Calculated properties

When the (V_{Zn}–W_{In}) defect complex in InGaZnO4 (IGZO) in P2/m (Ga and Zn ordered in rows, charge +2, spin 1/2, on the In site with 6 O at a mean 2.19 Å, about C1 symmetry, nucleus: O with 1 Ga at 1.87 Å and 1 Zn at 2.00 Å, with the most spin) is calculated with HSE06 (remark: not fully relaxed), the net p spin on the atom (in its PAW sphere) is 0.693 electrons.
We ran transition-state theory with Eckart tunneling on PBE0-D3(BJ)//ωB97X-D3(BJ) on the gas-phase reaction Ru(C2H5)Cp(CO)2 + cyclo[NHSiH2NHSiH2] → Ru(NHSiH2NHSiH2CH2CH3)Cp(CO)2 (second reactant: a molecular model of a silazane ring of two Si; surface modeled: silicon nitride) (remark: not checked against measurements; a structure keeps a stray imaginary mode) and found that its log10 of the rate constant in cm³ molecule⁻¹ s⁻¹ (100 °C, high-pressure limit) is -43.5, its log10 of the rate constant in cm³ molecule⁻¹ s⁻¹ (200 °C, high-pressure limit) is -37.7, its log10 of the rate constant in cm³ molecule⁻¹ s⁻¹ (300 °C, high-pressure limit) is -33.9 and its log10 of the rate constant in cm³ molecule⁻¹ s⁻¹ (400 °C, high-pressure limit) is -31.2.
When pyridine adsorbed on amorphous SiO2 with 4.1 F per nm² (coverage 0.69 per nm², intact) is calculated with r²SCAN+rVV10 (remark: not checked against measurements; one small patch, and a learned potential made the glass; the surface is metastable, as it has a lower form), the adsorption energy (negative if bound) is -0.68 eV.
When the point defect Si_{As} in ordered In0.75Al0.25As in P-43m (an ordered alloy) is calculated with DD-RSH-CAM, the distance from the Si atom to its nearest neighbour, Al (charge 0) is 2.44 Å and the displacement of the Si atom from the lattice site (charge 0) is 0.09 Å.